DFT results

HSE06+D3(BJ) run on Hg2SeS (P1) finished: computed band gap = 1.93 eV
r²SCAN run on Al3BN2P2 (P-4m2) finished: computed band gap = 0.71 eV
N12 run on AgCdIrH₆ (F4̄3m, cubic) finished: computed band gap = 2.45 eV
HSE run on ScGeSe₃ (Cmc2₁, orthorhombic), +0.5% equibiaxial strain in (010) finished: computed band gap = 0.00 eV
r2SCAN+rVV10 run on Fe₅NiGa₂ (I4/mmm, tetragonal), (100)-plane biaxial strain: -3%, cell clamped out of plane finished: computed band gap = 0.00 eV
HSE12 run on monoclinic As₂Se₃ finished: computed band gap = 2.32 eV [expt.: band gap = 2.1 eV (crystalline)]
HSE12 run on B19 TiPd finished: computed band gap = 0.00 eV
TASK run on Mg₃Zn₄Te₇ (R3m, rhombohedral) finished: computed band gap = 2.67 eV
DD-PBE0+SOC run on Pb₂Zn₃Se₃Te₂ (R3m, rhombohedral) finished: computed band gap = 0.71 eV
HSE run on NaCaLaBr₆ (P3, trigonal) finished: computed band gap = 5.05 eV
GGA-PBEsol run on LuAl (Pm-3m), -1.6% uniaxial strain along [001] finished: computed band gap = 0.00 eV
vdW-DF-C09 run on ordered LaAlSe₁.₅S₀.₅ (Pm, monoclinic) finished: computed band gap = 0.72 eV